Calculated properties

With r²SCAN ΔSCF on r²SCAN+rVV10 geometries, we obtain for a P atom (bonded to 4 W of the surface) of reacted PCl3 (split into P (on W) and 3 × Cl (on W)) on bare W(110) (coverage 0.88 per nm²) (remark: not checked against measurements; other products may be lower) a core-level P 2p3/2 binding-energy shift (relative to P bonded to 3 Cl in gaseous PCl3, after adding the adsorbate-free surface's work function) of -6.81 eV, an initial-state part of the P 2p3/2 shift (relative to P bonded to 3 Cl in gaseous PCl3, after adding the adsorbate-free surface's work function) of -3.12 eV and a final-state (screening) part of the P 2p3/2 shift (relative to P bonded to 3 Cl in gaseous PCl3, after adding the adsorbate-free surface's work function) of -3.69 eV.